Calculated properties

binary-encounter-Bethe (BEB) theory on G0W0 levels//ωB97X-D3(BJ) run on gaseous Mo(acac)2, name: bis(acetylacetonato)molybdenum (remark: not checked against measurements) finished: maximum total electron ionization cross section σ_max = 39.2 Å², incident electron energy at maximum ionization cross section = 76 eV